Calculated properties

r2SCAN meta-GGA predicts that Co2PtCu intermetallic (P-3m1) has a D_calc of 12.81 g/cc, an E_compound − E_competing phases of 25 meV per atom, an energy of cohesion of 4.86 eV/atom and a DOS at the Fermi level of 0.57 per eV per atom.
r2SCAN meta-GGA gives strontium cadmium arsenide (Sr2CdAs2) (Cmc2_1) a D_calc of 5.01 g/cc, an E_compound − E_competing phases of -77 meV per atom and an energy of cohesion of 3.23 eV/atom.
r2SCAN meta-GGA gives Hf4CS (R3m) a D_calc of 11.94 g/cc, an E_compound − E_competing phases of 25 meV per atom, an energy of cohesion of 6.97 eV/atom and a DOS at the Fermi level of 0.34 per eV per atom.
r2SCAN meta-GGA predicts that CaNd2N2Se (P6_3/mmc) has a D_calc of 6.09 g/cc.
DFT (PBE) predicts that BaPd (P63/mmc) has a D_calc of 6.36 g/cc, an E_compound − E_competing phases of -29 meV per atom, an energy of cohesion of 3.36 eV/atom and a DOS at the Fermi level of 0.22 per eV per atom.
r2SCAN meta-GGA gives Sc2Ni2Pb (Cmmm) a D_calc of 7.68 g/cc, an E_compound − E_competing phases of 6 meV per atom, an energy of cohesion of 4.53 eV/atom and a DOS at the Fermi level of 0.62 per eV per atom.
DFT (PBEsol) gives silver indium tin sulfide (AgInSn2S6) (C2/m) a D_calc of 4.81 g/cc.
r2SCAN meta-GGA predicts that lanthanum scandium nickel hydride (La6Sc3Ni6H) (R-3) (no spin) has a D_calc of 6.31 g/cc, an energy of cohesion of 4.42 eV/atom and a DOS at the Fermi level of 0.908 per eV per atom.
r2SCAN+rVV10 gives CsWPt5Tl2 intermetallic (P4/mmm) a D_calc of 13.92 g/cc, an energy of cohesion of 5.19 eV/atom and a DOS at the Fermi level of 0.436 per eV per atom.
DFT (PBE) gives ThAu2 (P6/mmm) a D_calc of 15.08 g/cc, an E_compound − E_competing phases of -53 meV per atom, an energy of cohesion of 4.86 eV/atom and a DOS at the Fermi level of 0.56 per eV per atom.
r2SCAN+rVV10 gives Pb2HgO2Cl2 (C2/m) a D_calc of 7.92 g/cc, an E_compound − E_competing phases of -50 meV per atom and an energy of cohesion of 3.39 eV/atom.
r2SCAN meta-GGA predicts that CaLaRu2Ga2 intermetallic (P4mm) has a D_calc of 6.51 g/cc, an E_compound − E_competing phases of -16 meV per atom, an energy of cohesion of 4.56 eV/atom and a DOS at the Fermi level of 0.50 per eV per atom.
r2SCAN meta-GGA gives NbPdSi (Pnma) a D_calc of 8.36 g/cc, an E_compound − E_competing phases of -19 meV per atom, an energy of cohesion of 5.78 eV/atom and a DOS at the Fermi level of 0.55 per eV per atom.
r2SCAN+rVV10 predicts that LiRuGa2 intermetallic (Fm-3m) has a D_calc of 7.68 g/cc, an E_compound − E_competing phases of 51 meV per atom, an energy of cohesion of 3.95 eV/atom and a DOS at the Fermi level of 0.38 per eV per atom.
r2SCAN meta-GGA gives cobalt nickel silicide (CoNiSi) (Pnma) a D_calc of 7.58 g/cc, an E_compound − E_competing phases of 6 meV per atom, an energy of cohesion of 5.10 eV/atom and a DOS at the Fermi level of 0.53 per eV per atom.
r2SCAN meta-GGA gives cobalt lead phosphide (Co2PbP2) (I4/mmm) a D_calc of 7.78 g/cc, an energy of cohesion of 4.04 eV/atom and a DOS at the Fermi level of 0.377 per eV per atom.
r2SCAN meta-GGA predicts that Na4SiS4 (P-42_1c) has a D_calc of 2.08 g/cc, an E_compound − E_competing phases of 9 meV per atom and an energy of cohesion of 3.57 eV/atom.
r2SCAN meta-GGA predicts that thallium lead lanthanum fluoride (TlPbLaF6) (Imm2) has a D_calc of 6.80 g/cc and an energy of cohesion of 4.80 eV/atom.
r2SCAN meta-GGA gives YSnSbO6 (P-31c) a D_calc of 6.00 g/cc, an E_compound − E_competing phases of 22 meV per atom and an energy of cohesion of 5.35 eV/atom.
r2SCAN+rVV10 predicts that La2I3Br3 (P-6) has a D_calc of 5.38 g/cc, an E_compound − E_competing phases of 10 meV per atom and an energy of cohesion of 4.18 eV/atom.
r2SCAN+rVV10 gives Zr3Bi2H4 (I4/mmm) a D_calc of 8.91 g/cc, an E_compound − E_competing phases of 44 meV per atom, an energy of cohesion of 4.12 eV/atom and a DOS at the Fermi level of 0.20 per eV per atom.
r2SCAN meta-GGA gives Li2MgGeO4 (P4_122) a D_calc of 4.16 g/cc, an E_compound − E_competing phases of 30 meV per atom and an energy of cohesion of 4.84 eV/atom.
r2SCAN meta-GGA gives copper sulfide (CuS) (P6_3mc) a D_calc of 4.61 g/cc, an energy of cohesion of 3.68 eV/atom and a DOS at the Fermi level of 0.766 per eV per atom. Measurements on CuS (P63/mmc) find a density of 4.6 g/cm³ (288 to 298 K) and a cohesive energy of 670.2 kJ/mol, or 3.473 eV per atom (standard enthalpy of atomisation at 298 K).
optB86b-vdW predicts that Sc2CI2 (R-3m) has a D_calc of 5.16 g/cc and a DOS at the Fermi level of 0.074 per eV per atom.
r2SCAN meta-GGA predicts that BaZnOS (Cmcm) has a D_calc of 5.33 g/cc, an E_compound − E_competing phases of -22 meV per atom and an energy of cohesion of 4.38 eV/atom.
r2SCAN+rVV10 gives erbium scandium chloride (ErScCl6) (R-3) a D_calc of 3.51 g/cc and an E_compound − E_competing phases of 29 meV per atom.
r2SCAN+rVV10 predicts that thorium nickel germanide (ThNi2Ge2) (I4/mmm) has a D_calc of 9.90 g/cc, an E_compound − E_competing phases of 23 meV per atom, an energy of cohesion of 5.59 eV/atom and a DOS at the Fermi level of 0.49 per eV per atom.
r2SCAN meta-GGA gives NdRhIn2 intermetallic (Cmcm) a D_calc of 8.77 g/cc, an E_compound − E_competing phases of -26 meV per atom and a DOS at the Fermi level of 0.55 per eV per atom.
r2SCAN+rVV10 gives lead zinc fluoride (PbZnF6) (R-3) a D_calc of 6.07 g/cc, an E_compound − E_competing phases of -22 meV per atom and an energy of cohesion of 3.58 eV/atom.
r2SCAN+rVV10 gives strontium iridium boride (SrIr3B) (Pm-3m) a D_calc of 14.68 g/cc, an energy of cohesion of 6.34 eV/atom and a DOS at the Fermi level of 0.402 per eV per atom.
r2SCAN meta-GGA predicts that Ba3NiCu2 intermetallic (Cmcm) has a D_calc of 4.96 g/cc, an E_compound − E_competing phases of 76 meV per atom, an energy of cohesion of 3.05 eV/atom and a DOS at the Fermi level of 0.75 per eV per atom.
r2SCAN meta-GGA gives ZrCu4Al8 intermetallic (I4/mmm) a D_calc of 4.96 g/cc, an E_compound − E_competing phases of 34 meV per atom, an energy of cohesion of 4.14 eV/atom and a DOS at the Fermi level of 0.27 per eV per atom.